Calculated properties

PET-OMat-S (machine-learned potential) predicts that TaNb3As2P2 [Cm] has a bulk modulus of 176 GPa.

PBE predicts that CuPt-ordered GaAlAs2 [R3m] (under uniaxial strain of +1.2% in the [0001] direction) has a cell volume per atom of 23.8 Å3/atom.